[PBEsol on HSE06 geometries] monoclinic HfO2 (P2_1/c), C-Sc pair (C_{O}–Sc_{Hf}), charge 0, spin 1/2, on the O site with 3 Hf at a mean 2.08 Å, about C1 symmetry, nucleus: O with 4 Hf at 2.11 to 2.27 Å, 2.55 Å from the atom with the most spin: isotropic hyperfine parameter a for ¹⁷O = -10.2 MHz, ¹⁷O anisotropic hfi parameter (A∥ − a)/2 = -4.29 MHz, Voronoi atomic spin population ρ = 0.032 electrons
[PBEsol on HSE06 geometries] alpha-Al2O3 (R-3c), Pt at the Al position, charge -2, spin 1/2, about C1 symmetry, nucleus: O with 3 Al at 1.76 to 1.89 Å and 1 Pt at 2.02 Å, 2.02 Å from the atom with the most spin (remark: this charge is never the stable one): isotropic hyperfine parameter a for ¹⁷O = -4.37 MHz, ¹⁷O anisotropic hfi parameter (A∥ − a)/2 = -6.80 MHz, ¹⁷O quadrupolar coupling constant C_Q = 1.90 MHz, Voronoi atomic spin population ρ = 0.045 electrons
[r2SCAN on HSE06 geometries] m-ZrO2, Mn at the Zr position, charge -2, spin 5/2, about C1 symmetry, nucleus: O with 3 Zr at 2.11 to 2.20 Å and 1 Mn at 2.23 Å, 2.23 Å from the atom with the most spin, mean of 2 alike (remark: in a test radical the isotropic part was over 25% off the all-electron value): isotropic hyperfine parameter a for ¹⁷O = -6.99 MHz, ¹⁷O anisotropic hfi parameter (A∥ − a)/2 = -0.93 MHz
[r2SCAN on HSE06 geometries] cubic MgO (Fm-3m), Al-N pair (Al_{Mg}–N_{O}), charge +1, spin 1/2, about C2v symmetry, nucleus: O with 6 Mg at 2.09 to 2.11 Å, 3.06 Å from the atom with the most spin, mean of 4 alike (remark: in a test radical the isotropic part was over 25% off the all-electron value): isotropic hyperfine parameter a for ¹⁷O = -0.46 MHz, ¹⁷O anisotropic hfi parameter (A∥ − a)/2 = -1.47 MHz
[DD-PBE0 on HSE06 geometries] alpha-quartz SiO2, S-F pair (S_{O}–F_{i}), charge 0, spin 1/2, about C1 symmetry, nucleus: O with 2 Si at 1.60 to 1.61 Å, 2.65 Å from the atom with the most spin: isotropic hyperfine parameter a for ¹⁷O = -48.8 MHz, ¹⁷O anisotropic hfi parameter (A∥ − a)/2 = -8.18 MHz, ¹⁷O quadrupolar coupling constant C_Q = -5.69 MHz, Voronoi atomic spin population ρ = 0.056 electrons
[r2SCAN on HSE06 geometries] C-type Y2O3, Hf-H pair (Hf_{Y}–H_{i}), charge +1, spin 1/2, on the Y site with 6 O at a mean 2.28 Å, about C1 symmetry, nucleus: O with 4 Y at 2.27 to 2.33 Å and 1 H at 2.38 Å, 2.38 Å from the atom with the most spin (remark: this charge is never the stable one; in a test radical the isotropic part was over 25% off the all-electron value): isotropic hyperfine parameter a for ¹⁷O = -26.9 MHz, ¹⁷O anisotropic hfi parameter (A∥ − a)/2 = -16.4 MHz
[HSE06] monoclinic Ga2O3, Li-Sn pair (Li_{Ga}–Sn_{Ga}), charge 0, spin 1/2, on the Ga site with 6 O at a mean 2.00 Å and the Ga site with 6 O at a mean 2.00 Å, about C1 symmetry, nucleus: O with 3 Ga at 1.84 to 1.96 Å, 2.98 Å from the atom with the most spin: isotropic hyperfine parameter a for ¹⁷O = -6.06 MHz, ¹⁷O anisotropic hfi parameter (A∥ − a)/2 = -4.92 MHz, ¹⁷O quadrupolar coupling constant C_Q = 4.70 MHz, electric field gradient asymmetry parameter = 0.43, Voronoi atomic spin population ρ = 0.026 electrons, s-projected spin magnetization within the atom's PAW sphere = 0.001 electrons
[PBEsol on HSE06 geometries] ordered Hf0.5Zr0.5O2 (Pc), Al-Sc pair (Al_{Zr}–Sc_{Hf}), polar orthorhombic phase, Hf and Zr in alternate (001) planes, charge -1, spin 1/2, about C1 symmetry, nucleus: O with 1 Al at 1.98 Å, 1 Zr at 2.04 Å and 1 Hf at 2.13 Å, 2.5 Å from the atom with the most spin (remark: this charge is never the stable one): isotropic hyperfine parameter a for ¹⁷O = -12.7 MHz, ¹⁷O anisotropic hfi parameter (A∥ − a)/2 = -20.7 MHz, ¹⁷O quadrupolar coupling constant C_Q = -1.49 MHz, Voronoi atomic spin population ρ = 0.132 electrons
[HSE06] zircon-type HfSiO4, B-vacancy pair (B_{Si}–Va_{O}), charge +2, spin 1/2, about Cs symmetry, nucleus: O with 1 B at 1.34 Å and 2 Hf at 2.19 to 2.31 Å, 2.39 Å from the atom with the most spin, mean of 2 alike: isotropic hyperfine parameter a for ¹⁷O = -4.63 MHz, ¹⁷O anisotropic hfi parameter (A∥ − a)/2 = -11.7 MHz, ¹⁷O quadrupolar coupling constant C_Q = -3.22 MHz, electric field gradient asymmetry parameter = 0.40, Voronoi atomic spin population ρ = 0.065 electrons, s-projected spin magnetization within the atom's PAW sphere = 0.001 electrons
[r2SCAN on HSE06 geometries] cubic GaP, O-vacancy pair (O_{P}–Va_{Ga}), charge -1, spin 1/2, about C1 symmetry, nucleus: O with 3 Ga at 1.99 Å, part of the defect, 4.23 Å from the atom with the most spin (remark: in a test radical the isotropic part was over 25% off the all-electron value): isotropic hyperfine parameter a for ¹⁷O = 0.06 MHz, ¹⁷O anisotropic hfi parameter (A∥ − a)/2 = -0.26 MHz